Calculated properties

| Crystal | Space group | Functional | Spectral width of the hyperbolic regime [eV] | Mean imaginary dielectric constant ε₂ due to interband transitions at wavelengths of 800 to 2500 nm |
|---|---|---|---|---|
| NiSn4 | P4/mmm | r2SCAN meta-GGA | 0.00 | 47 |
| Sr3Mg7Ga4 | C2/m | r2SCAN meta-GGA | 0.00 | 42 |
| Y2PdZn2 | C2/m, no. 12 | r2SCAN meta-GGA | 0.00 | 49 |
| RhSn2 | I4/mcm, no. 140 | r2SCAN meta-GGA | 0.00 | 30 |
| YSc2Al | Immm | r2SCAN meta-GGA | 0.00 | 29 |
| Y2Pt3AuGe4 | P-4m2 | r2SCAN meta-GGA | 0.00 | 24 |
| Y2Rh3Ge | R-3m, no. 166 | r2SCAN meta-GGA | 0.00 | 37 |
| Ca2RhIr3As4 | P-4m2, no. 115 | r2SCAN meta-GGA | 0.02 | 35 |
| BaCaMg2In2 | P-3m1 | r2SCAN meta-GGA | 0.00 | 26 |
| Ho2NiGe6 | Amm2, no. 38 | r2SCAN meta-GGA | 0.00 | 39 |
| CuAg2Zn3 | Cmmm, no. 65 | r2SCAN meta-GGA | 0.00 | 29 |
| Sc3Au2Zn | P-3m1 | r2SCAN meta-GGA | 0.00 | 23 |